Calculated properties

compound & experiment & method & remark & result \\
\hline
rhombohedral Al$_2$O$_3$ (01$\bar{1}$2) contacted by Cu (110) & Cu on Al2O3 (amorphous): Schottky barrier for electrons 3.6 eV (ALD film on (100) Si, not crystallized, internal photoemission) & r2SCAN+rVV10 with HSE06 band edges & this method failed a lab check: a barrier's change between two metals on one substrate & n-type Schottky barrier height 3.69 eV; p-type Schottky barrier height 4.51 eV \\
Zn$_3$Mo$_2$O$_9$ (001) contacted by NiAl (111) & - & r2SCAN+rVV10 with HSE06 band edges & this method failed a lab check: a barrier's change between two metals on one substrate & n-type Schottky barrier height 1.18 eV; p-type Schottky barrier height 3.23 eV \\
RuGe (100) contacted by TiSi$_2$ (010) [Cmcm] & - & r2SCAN+rVV10 with HSE06 band edges & this method failed a lab check: a barrier's change between two metals on one substrate & n-type Schottky barrier height 0.346 eV; p-type Schottky barrier height 0.204 eV \\
WSe$_2$ (0001) contacted by Ti$_6$O (0001) & - & r2SCAN+rVV10 with HSE06 band edges & this method failed a lab check: a barrier's change between two metals on one substrate & n-type Schottky barrier height 0.565 eV; p-type Schottky barrier height 0.850 eV \\
AgMg (110)–Li-terminated LiAlO$_2$ (101) (γ-LiAlO2 type) interface & - & r2SCAN+rVV10 with HSE06 band edges & - & n-type Schottky barrier height 2.39 eV \\
YNbO$_4$ (010) contacted by TiAl$_3$ (112), fit 2 & - & r2SCAN+rVV10 with HSE06 band edges & this method failed a lab check: a barrier's change between two metals on one substrate & n-type Schottky barrier height 0.433 eV; p-type Schottky barrier height 4.75 eV \\
I4/mmm Y2BiO2(101) on Ia-3 Dy2O3(110) & - & r2SCAN+rVV10 with HSE06 band edges & this method failed a lab check: a barrier's change between two metals on one substrate; 4f levels left out & n-type Schottky barrier height 1.87 eV; p-type Schottky barrier height 3.63 eV \\
ML TiS$_3$/Pb (111) interface & - & r2SCAN+rVV10 with HSE06 band edges & this method failed a lab check: a barrier's change between two contacts, against spectra & n-type Schottky barrier height 0.195 eV; p-type Schottky barrier height 0.920 eV \\
ML α-In$_2$Se$_3$ (tetrahedral In down)/Cd (10$\bar{1}$0) interface & - & r2SCAN+rVV10 with HSE06 band edges & this method failed a lab check: a barrier's change between two contacts, against spectra & n-type Schottky barrier height 0.162 eV; p-type Schottky barrier height 1.38 eV \\
Ag$_2$SiS$_3$ (001) contacted by Ag (100) & - & r2SCAN+rVV10 with HSE06 band edges & this method failed a lab check: a barrier's change between two metals on one substrate & n-type Schottky barrier height 0.948 eV; p-type Schottky barrier height 1.56 eV \\
CdSiAs$_2$ (101) contacted by SrHg (100) & - & r2SCAN+rVV10 with HSE06 band edges & this method failed a lab check: a barrier's change between two metals on one substrate & n-type Schottky barrier height 0.447 eV; p-type Schottky barrier height 1.01 eV \\
NiSi on AlP(110) & - & r2SCAN with HSE06 band edges & this method failed a lab check: a barrier's change between two contacts on one III–V crystal; this method failed a lab check: a barrier's change between two nitrides or other such compounds on Si or Ge & n-type Schottky barrier height 0.619 eV; p-type Schottky barrier height 1.64 eV \\
AlN (10$\bar{1}$0) contacted by Ti$_6$Ge$_5$ (010) & - & r2SCAN+rVV10 with HSE06 band edges & this method failed a lab check: a barrier's change between two metals on one substrate & n-type Schottky barrier height 2.50 eV; p-type Schottky barrier height 3.15 eV \\
Ag (001)–Mg-terminated KMgF$_3$ (001) (cubic perovskite type) interface & - & r2SCAN+rVV10 with HSE06 band edges & - & n-type Schottky barrier height 4.18 eV \\
MgTe$_2$ (100) contacted by Al (100) & - & r2SCAN+rVV10 with HSE06 band edges & this method failed a lab check: a barrier's change between two metals on one substrate & n-type Schottky barrier height 1.27 eV; p-type Schottky barrier height 0.474 eV \\
Ba$_4$As$_2$O (101) contacted by Ti (0001), fit 3 & - & r2SCAN+rVV10 with HSE06 band edges & this method failed a lab check: a barrier's change between two metals on one substrate & n-type Schottky barrier height 0.632 eV; p-type Schottky barrier height 0.500 eV \\
SnF$_3$ (100) contacted by Ti$_2$AlN (0001), fit 2 & - & r2SCAN+rVV10 with HSE06 band edges & this method failed a lab check: a barrier's change between two metals on one substrate & n-type Schottky barrier height 0.862 eV; p-type Schottky barrier height 3.11 eV \\
ZnSiO$_3$ (100) contacted by Zr$_2$Ni (110) & - & r2SCAN+rVV10 with HSE06 band edges & this method failed a lab check: a barrier's change between two metals on one substrate & n-type Schottky barrier height 0.366 eV; p-type Schottky barrier height 5.18 eV \\
Cr (110)–BeAl$_2$O$_4$ (100) (olivine type) interface & - & r2SCAN+rVV10 with HSE06 band edges & - & n-type Schottky barrier height 4.32 eV \\
P63/mmc Cd(10-11) on F-43m CdS(110) & - & r2SCAN+rVV10 with HSE06 band edges & this method failed a lab check: a barrier's change between two metals on one substrate & n-type Schottky barrier height 0.301 eV; p-type Schottky barrier height 1.81 eV \\
K$_2$SiF$_6$ (111) contacted by Sr (0001) & - & r2SCAN+rVV10 with HSE06 band edges & this method failed a lab check: a barrier's change between two metals on one substrate & n-type Schottky barrier height 2.05 eV; p-type Schottky barrier height 8.16 eV \\
Fm-3m Pt(100) on I-42m Cu2CdSnS4(001) & - & r2SCAN+rVV10 with HSE06 band edges & this method failed a lab check: a barrier's change between two metals on one substrate & n-type Schottky barrier height 0.467 eV; p-type Schottky barrier height 0.603 eV \\
monolayer WS2 on W(110) & - & r2SCAN+rVV10 with HSE06 band edges & this method failed a lab check: a barrier's change between two contacts, against spectra & n-type Schottky barrier height 0.767 eV; p-type Schottky barrier height 1.30 eV \\
Im-3m Nb(110) on R-3c LaAlO3(10-14) & - & r2SCAN+rVV10 with HSE06 band edges & this method failed a lab check: a barrier's change between two metals on one substrate & n-type Schottky barrier height 1.02 eV; p-type Schottky barrier height 4.22 eV \\